Task: estimate the r²SCAN on r²SCAN+rVV10 geometries result for a free-standing (100) film of 6 cation layers cut from rutile (P42/mnm) TiO2 (at +2% biaxial strain, bare) (remark: not checked against measurements; these methods wrongly put other TiO2 phases below rutile).
Answer: energy relative to the bulk rutile (P42/mnm) phase without strain 276.6 meV per cation and energy of the equally strained crystal that it was cut from relative to the bulk rutile (P42/mnm) phase without strain 23.7 meV per cation